We ran r2SCAN on Sc₇SnS₅ (Cmcm, no. 63) and found that its states at the Fermi level per eV per atom of its element (Sc 3d) is 1.16, its states at the Fermi level per eV per atom of its element (Sn 5s) is 0.017, its states at the Fermi level per eV per atom of its element (Sn 5p) is 0.28 and its states at the Fermi level per eV per atom of its element (S 3p) is 0.068. When Fe₃Au₂ (I4/mmm, no. 139) is calculated with r2SCAN + spin-orbit coupling, the orbital moments (spins along c, Au) is 0.024 μB and the orbital moments (spins along a, Au) is 0.036 μB. We ran r2SCAN shifted to the HSE06 gap on GaSbO₃ (Cc, no. 9) and found that its refractive index at long wavelengths is 2.00, its electronic permittivity is 4.00, its refractive index at 589 nm is 2.06, its birefringence at long wavelengths is 0.074, its birefringence at 589 nm is 0.082 and its Abbe number is 24. When Cu2Ag2AuZn2 (C2/m) is calculated with r2SCAN, the elastic constant (C11) is 149 GPa, the elastic constant (C12) is 116 GPa, the elastic constant (C13) is 91.4 GPa, the elastic constant (C22) is 156 GPa, the elastic constant (C23) is 119 GPa and the elastic constant (C33) is 168 GPa. We ran r2SCAN on PtCuZn₃Sn₂ (P6₃/mmc, no. 194) and found that its bulk modulus is 101 GPa. When CaScPt₂Ga₂ (P3̄m1, no. 164) is calculated with r2SCAN, the electrons per atom (filled shells, Sc 3d) is 1.8, the band centre from the Fermi level (filled shells, Sc 3d) is -2.53 eV, the electrons per atom (filled shells, Pt 5d) is 9.0, the band centre from the Fermi level (filled shells, Pt 5d) is -3.41 eV, the electrons per atom (filled shells, Ga 4s) is 1.4 and the band centre from the Fermi level (filled shells, Ga 4s) is -6.54 eV. When Y2Bi2O7 (Cm) is calculated with r2SCAN shifted to the HSE06 gap, the refractive index at long wavelengths is 2.19, the electronic permittivity is 4.82, the refractive index at 589 nm is 2.31, the birefringence at long wavelengths is 0.110, the birefringence at 589 nm is 0.137 and the Abbe number is 10. We ran r2SCAN+rVV10 on Cs₄GaBr₇ (C2, no. 5) and found that its hole mass (along a) is 15 m_e and its hole mass (normal to the ab plane) is 48 m_e.